Q: What does PBEsol give for AsMg2O5 (space group Pnnm) (uniaxial [010] strain of -1%)?
A: The cell parameter a is 8.244 angstrom, the b lattice parameter is 8.305 angstrom, the length of lattice vector c is 6.157 angstrom, the crystallographic density D_x is 3.207 g/cc, the ⟨d_NN⟩ is 1.809 angstrom and the min. As–1NN distance is 1.711 angstrom.

Q: What does r2SCAN give for CNRuTi (space group P6_3mc) (at p = 2 GPa)?
A: The cell parameter a is 2.957 angstrom, the length of lattice vector c is 11.10 angstrom, the crystallographic density D_x is 6.909 g/cc, the ⟨d_NN⟩ is 1.989 angstrom, the min. C–1NN distance is 2.022 angstrom and the maximum distance from C to its first-shell neighbors is 2.324 angstrom.

Task: estimate the r2SCAN result for a freestanding sheet of HO3PSn (+0.75% in-plane uniaxial strain perpendicular to the shortest lattice vector).
Answer: cell parameter a 4.608 angstrom, b lattice parameter 6.289 angstrom, vertical distance between the top and bottom atoms 4.686 angstrom, min. Sn–1NN distance 2.115 angstrom, maximum distance from Sn to its first-shell neighbors 2.168 angstrom and in-plane transverse strain -0.052 %

Task: estimate the PBEsol result for Ta2W2MoN5 (space group P3m1) (+0.8% biaxial strain in the (0001) plane).
Answer: cell parameter a 2.908 angstrom, length of lattice vector c 14.21 angstrom, crystallographic density D_x 14.29 g/cc, ⟨d_NN⟩ 2.186 angstrom, min. W–1NN distance 2.159 angstrom and maximum distance from W to its first-shell neighbors 2.205 angstrom

Task: estimate the PBEsol result for CoNi5O6 (space group P-3m1) (biaxial ε_∥ = +2.4%, (0001) plane).
Answer: cell parameter a 2.973 angstrom, length of lattice vector c 14.02 angstrom, crystallographic density D_x 6.939 g/cc, ⟨d_NN⟩ 2.073 angstrom, min. Co–1NN distance 2.103 angstrom and maximum distance from Co to its first-shell neighbors 2.103 angstrom

Task: estimate the PBE+D3(BJ) result for Sb2TeSe (space group P3m1).
Answer: cell parameter a 4.193 angstrom, length of lattice vector c 22.71 angstrom, crystallographic density D_x 6.485 g/cc, ⟨d_NN⟩ 2.936 angstrom, min. Sb–1NN distance 2.839 angstrom and maximum distance from Sb to its first-shell neighbors 3.295 angstrom

Task: estimate the PBE result for Na2H2SbCl (space group Pm).
Answer: cell parameter a 4.336 angstrom, b lattice parameter 4.031 angstrom, length of lattice vector c 8.022 angstrom, crystallographic density D_x 2.435 g/cc, ⟨d_NN⟩ 2.249 angstrom and conventional-cell β 93.81 deg

Measurements on unstrained GeO2 (tetragonal, P42/mnm) find a density of 6.229 g/cm³.
Task: estimate the PBEsol result for GeO2 (space group C2/c) (biaxial ε_∥ = +1%, (001) plane).
Answer: cell parameter a 9.275 angstrom, b lattice parameter 5.014 angstrom, length of lattice vector c 9.015 angstrom, crystallographic density D_x 3.626 g/cc, ⟨d_NN⟩ 1.738 angstrom and min. O–1NN distance 1.723 angstrom

Q: What does PBE+D3(BJ) give for Cd2ZnCl6 (space group C2/m) (-0.8% biaxial strain in the (010) plane)?
A: The cell parameter a is 11.80 angstrom, the b lattice parameter is 3.769 angstrom, the length of lattice vector c is 10.36 angstrom, the crystallographic density D_x is 3.935 g/cc, the ⟨d_NN⟩ is 2.546 angstrom and the min. Cd–1NN distance is 2.617 angstrom.

Task: estimate the PBEsol result for N5Nb4V (space group I4/mmm).
Answer: cell parameter a 3.056 angstrom, length of lattice vector c 21.79 angstrom, crystallographic density D_x 8.042 g/cc, ⟨d_NN⟩ 2.125 angstrom, min. Nb–1NN distance 2.166 angstrom and maximum distance from Nb to its first-shell neighbors 2.283 angstrom

Q: What does LDA give for Mg2ZnO3 (space group P-3m1) (-2% biaxial strain in the (0001) plane)?
A: The cell parameter a is 2.904 angstrom, the length of lattice vector c is 7.304 angstrom, the crystallographic density D_x is 5.044 g/cc, the ⟨d_NN⟩ is 2.062 angstrom, the min. O–1NN distance is 2.052 angstrom and the maximum distance from O to its first-shell neighbors is 2.098 angstrom.

In the lab, unstrained Cu6MoS8Sn (hemusite) shows a density of 4.469 g/cm³ (calculated from X-ray cell).
Task: estimate the PBEsol result for Cu6MoS8Sn (space group Pm) (biaxial ε_∥ = -1%, (001) plane).
Answer: cell parameter a 6.118 angstrom, b lattice parameter 7.379 angstrom, length of lattice vector c 6.461 angstrom, crystallographic density D_x 4.853 g/cc, ⟨d_NN⟩ 2.259 angstrom and min. Sn–1NN distance 2.416 angstrom